[a collision-limit estimate on ωB97M(2)//PBE0-D3(BJ)] gas-phase reaction IrCp(CO)(NH3) → IrCp(NH3) + CO (remark: not checked against measurements): maximum possible log10 k∞ at 200 °C, k∞ in s⁻¹ = -12.5, maximum possible log10 k∞ at 300 °C, k∞ in s⁻¹ = -7.0, maximum possible log10 k∞ at 400 °C, k∞ in s⁻¹ = -3.1
[a collision-limit estimate on ωB97M(2)//PBE0-D3(BJ)] gas-phase reaction SiF3(NEtMe) → SiF2(NEtMe) + F (remark: not checked against measurements): maximum possible log10 k∞ at 200 °C, k∞ in s⁻¹ = -56.8, maximum possible log10 k∞ at 300 °C, k∞ in s⁻¹ = -43.8, maximum possible log10 k∞ at 400 °C, k∞ in s⁻¹ = -34.7
[a collision-limit estimate on r2SCAN-D4//PBE0-D3(BJ)] gas-phase reaction SiCl3(SH) → SiCl3 + SH (remark: not checked against measurements): maximum possible log10 k∞ at 200 °C, k∞ in s⁻¹ = -21.4, maximum possible log10 k∞ at 300 °C, k∞ in s⁻¹ = -14.6, maximum possible log10 k∞ at 400 °C, k∞ in s⁻¹ = -9.8
[a collision-limit estimate on r2SCAN-D4//PBE0-D3(BJ)] gas-phase reaction Be(OEt)2 → Be(OEt) + OEt (remark: not checked against measurements): maximum possible log10 k∞ at 200 °C, k∞ in s⁻¹ = -33.0, maximum possible log10 k∞ at 300 °C, k∞ in s⁻¹ = -23.8, maximum possible log10 k∞ at 400 °C, k∞ in s⁻¹ = -17.3
[a collision-limit estimate on ωB97M-V//PBE0-D3(BJ)] the gas-phase reaction GaCl3(thf) → GaCl3 + THF, thf: tetrahydrofuran (remark: not checked against measurements): maximum possible log10 k∞ at 200 °C, k∞ in s⁻¹ = 5.2, maximum possible log10 k∞ at 300 °C, k∞ in s⁻¹ = 7.5, maximum possible log10 k∞ at 400 °C, k∞ in s⁻¹ = 9.1
[a collision-limit estimate on PBE0-D3(BJ)] gas-phase reaction Zr(NMe2)(OiPr)3 → Zr(OiPr)3 + NMe2 (remark: not checked against measurements): maximum possible log10 k∞ at 200 °C, k∞ in s⁻¹ = -17.3, maximum possible log10 k∞ at 300 °C, k∞ in s⁻¹ = -10.6, maximum possible log10 k∞ at 400 °C, k∞ in s⁻¹ = -6.0
[a collision-limit estimate on CCSD(T)//PBE0-D3(BJ)] the gas-phase reaction MnCp(CO)2(NMe3) → MnCp(CO)2 + NMe3 (remark: not checked against measurements; a ground state's spin is unsure): maximum possible log10 k∞ at 200 °C, k∞ in s⁻¹ = 3.8, maximum possible log10 k∞ at 300 °C, k∞ in s⁻¹ = 6.7, maximum possible log10 k∞ at 400 °C, k∞ in s⁻¹ = 8.8
[a collision-limit estimate on PBE0-D3(BJ)] gas-phase reaction SnCl3(iPr-amd) → SnCl3 + iPr-amd, iPr-amd: N,N'-diisopropylacetamidinato (remark: not checked against measurements): maximum possible log10 k∞ at 200 °C, k∞ in s⁻¹ = -14.1, maximum possible log10 k∞ at 300 °C, k∞ in s⁻¹ = -8.0, maximum possible log10 k∞ at 400 °C, k∞ in s⁻¹ = -3.7
[a collision-limit estimate on r2SCAN-D4//PBE0-D3(BJ)] gas-phase reaction [In(OiPr)]2 → 2 In(OiPr) (remark: not checked against measurements): maximum possible log10 k∞ at 200 °C, k∞ in s⁻¹ = 2.6, maximum possible log10 k∞ at 300 °C, k∞ in s⁻¹ = 5.6, maximum possible log10 k∞ at 400 °C, k∞ in s⁻¹ = 7.8
[a collision-limit estimate on CCSD(T)//PBE0-D3(BJ)] gas-phase reaction Zr(NMe2)3(OiPr) → Zr(NMe2)3 + OiPr (remark: not checked against measurements): maximum possible log10 k∞ at 200 °C, k∞ in s⁻¹ = -35.9, maximum possible log10 k∞ at 300 °C, k∞ in s⁻¹ = -26.3, maximum possible log10 k∞ at 400 °C, k∞ in s⁻¹ = -19.5
[a collision-limit estimate on r2SCAN-D4//PBE0-D3(BJ)] gas-phase reaction Bi(iPr)Cl2 → BiCl2 + iPr (remark: not checked against measurements): maximum possible log10 k∞ at 200 °C, k∞ in s⁻¹ = 1.0, maximum possible log10 k∞ at 300 °C, k∞ in s⁻¹ = 4.2, maximum possible log10 k∞ at 400 °C, k∞ in s⁻¹ = 6.5
[a collision-limit estimate on ωB97M(2)//PBE0-D3(BJ)] gas-phase reaction ZrH(NMe2)3 → Zr(NMe2)3 + H (remark: not checked against measurements): maximum possible log10 k∞ at 200 °C, k∞ in s⁻¹ = -19.2, maximum possible log10 k∞ at 300 °C, k∞ in s⁻¹ = -12.9, maximum possible log10 k∞ at 400 °C, k∞ in s⁻¹ = -8.6